First-principles data

DD-r2SCAN gives the vacancy–N complex (V$_\text{O}$–N$_\text{O}$) in monoclinic hafnia (space group P2$_1$/c) (4-fold Hf-coordinated O site (mean distance 2.20 Å) and 3-fold Hf-coordinated O site (mean distance 2.08 Å), total magnetic moment 0 μB for q = +1 and 1 μB for q = 0) (remark: such barriers missed their lab check, and real ones can be far lower) a classical barrier to electron trapping by the defect in charge state +1, from configuration-coordinate curves of 0.21 eV and an E$_b$ (Marcus), electron capture, q = +1 of 0.16 eV.